formula, space group, system, theory, remark, result
rock-salt InN, -, "point defect F(N), on 1 of 16 sublattice sites", DFT-HSE06, -, theoretical energy gap between occupied and unoccupied states 0.000 eV
Ga2InTeSe2, P3m1, "neutral point defect Vac(Ga) (next to 1 In and 3 Se), 48 atoms per supercell", HSE06+D3(BJ), "doubtful: the moment doesn't fit the electron count, so bands are partly filled on this k-mesh", theoretical max. energy gap near EF 0.693 eV; theoretical energy gap between occupied and unoccupied states 0.022 eV; net spin magnetisation per cell 0.861 Bohr magnetons; maximum local spin moment 0.076 Bohr magnetons
GaNiPdSc, F-43m, "point defect Hf(Sc), on 1 of 8 sublattice sites", DFT-r2SCAN, -, substitution energy E_sub 0.30 eV
(110) Pd5Hf3 surface, P4/mmm, film thickness 7.2 Å, DFT-PBEsol, -, workfunction 4.29 eV
Ni2Hf4AsP, P-1, -, r2SCAN+rVV10, doubtful: it includes the strain energy of another functional's geometry, heat of formation -0.96 eV/atom
Mo11W, Immm, "neutral point defect W(Mo) (site 2 of 5), 24-atom supercell, Mo-rich conditions", optB88-vdW, doubtful: it includes the strain energy of another functional's geometry, formation energy 0.02 eV
Al2Ga2InN5, I4mm, -, DFT (LDA), -, theoretical max. energy gap near EF 0.227 eV; theoretical energy gap between occupied and unoccupied states 0.227 eV
Cu9AuPd2, P4/mmm, "point defect Cd(Cu) (site 2 of 4), on 1 of 36 sublattice sites", SevenNet-0 (machine-learned potential), -, substitution energy E_sub 0.05 eV
CsTaAsPO8, Cm, -, r2SCAN+rVV10, -, theoretical band gap Eg 3.75 eV
(110) GaV2Ti2S8 surface, Imm2, film thickness 9.7 Å, HISS, -, ionization potential 6.35 eV
Sn2TiZrS8, P2/m, "point defect Br(S) (next to 2 Sn and 1 Ti), on 1 of 16 sublattice sites", r2SCAN+D3(BJ), -, substitution energy E_sub -0.67 eV
(100) Ta2Ge surface, Pnma, film thickness 10.2 Å, DFT (LDA), doubtful: it includes the strain energy of another functional's geometry, E_surf 3.35 J m-2
In5P2AsSb2, I-4m2, -, DFT-r2SCAN, -, cell length a 4.388 Å; length of lattice vector c 31.00 Å
(101) PdRh2La2 surface, P4/mbm, film thickness 12.0 Å, DFT-r2SCAN, -, mean distance to the closest neighbouring atom 2.679 Å; extent of the slab's atomic coordinates along the surface normal 11.50 Å; min. internuclear distance 2.354 Å
Al5GaAs5Sb, P3m1, "neutral point defect As(Al) (site 1 of 5), 48 atoms per supercell", vdW-DF-cx, -, net spin magnetisation per cell 0.000 Bohr magnetons; maximum local spin moment 0.000 Bohr magnetons
Cu10Ag4PtNi, Pm, -, DFT-HSE06, -, D(E) averaged from about 0.4 eV below to about 0.4 eV above EF 0.264 states/eV per atom
HgZn3S4, Pm, "As substituting for S (site 5 of 8), 1 in 16", DFT-PBEsol, doubtful, net spin magnetisation per cell 0.333 Bohr magnetons; maximum local spin moment 0.079 Bohr magnetons
AgLi3K4Se4, I-42m, -, DFT-PBEsol, -, bulk elastic modulus 28 GPa
Ca6AuAg, I4/mmm, -, r2SCAN+D3(BJ)-ATM, -, D(E) averaged from about 0.2 eV below to about 0.2 eV above EF 0.873 states/eV per atom
Ti2TaBa3O9, P-3m1, -, DFT-r2SCAN, -, heat of formation -3.37 eV/atom
SnInPt2Ba2Ge4, P4mm, -, DFT-r2SCAN, -, density 8.405 g/cm³; mean distance to the closest neighbouring atom 2.773 Å; mean Sn–neighbor distance (5 nearest neighbors) 2.817 Å
(001) Pd8BaP2 surface, C2/m, film thickness 22.5 Å, DFT-PBEsol, -, E_surf 1.38 J m-2
PtSeTe, P2_1/m, "neutral point defect Vac(Se), 24 atoms per supercell", DFT-PBEsol, -, mean outward NN displacement Δr around the defect 0.045 Å; maximum displacement of a host atom from its unrelaxed position 0.099 Å
Pd6Y2B, P4/mmm, "neutral point defect Vac(Pd) (14-fold site), 36-atom supercell, elemental reference states", DFT-PBEsol, -, formation energy 0.95 eV
(11-20) Nb2TiN3 surface, P-6m2, film thickness 5.8 Å, SevenNet-0 (machine-learned potential), -, E_surf 2.24 J m-2
(110) AlZnRhIr surface, F-43m, film thickness 10.5 Å, DFT-r2SCAN, -, workfunction 4.81 eV
Al2Ga5Sb7, R3m, "neutral point defect Vac(Ga) (site 4 of 5), 42-atom supercell, elemental reference states", DFT-HSE06, doubtful: it includes the strain energy of another functional's geometry, formation energy 3.01 eV
Zn2HgS2Te, Imm2, "point defect Al(Hg), on 1 of 5 sublattice sites", DFT-PBEsol, -, D(E) averaged from about 0.4 eV below to about 0.4 eV above EF 0.192 states/eV per atom
NiCo7Fe8, Fmmm, "point defect Ru(Co) (site 1 of 4), on 1 of 14 sublattice sites", DFT-r2SCAN, -, D(E) averaged from about 0.4 eV below to about 0.4 eV above EF 0.569 states/eV per atom; spin polarization near EF -51.15 %; net spin magnetisation per cell 74.89 Bohr magnetons; maximum local spin moment 3.123 Bohr magnetons
Al6C3N2, R-3m, "point defect Nb(Al) (next to 1 N), on 1 of 24 sublattice sites", DFT-PBEsol, "doubtful: the moment doesn't fit the electron count, so bands are partly filled on this k-mesh", net spin magnetisation per cell 0.748 Bohr magnetons; maximum local spin moment 0.221 Bohr magnetons
(10-10) InRh2Ba surface, R-3m, film thickness 6.7 Å, DFT-PBEsol, -, workfunction 3.35 eV
(100) NbTl2CsTe4 surface, I-42m, film thickness 16.4 Å, HISS, -, theoretical band gap Eg 2.08 eV